First-principles data

| formula | symmetry | case | functional | substitution energy [eV] |
|---|---|---|---|---|
| monoclinic Mo3NbS7Se | Pm, No. 6 | Bi(Mo) center (next to 6 S), 1 out of 6 | rVV10 | 4.7 |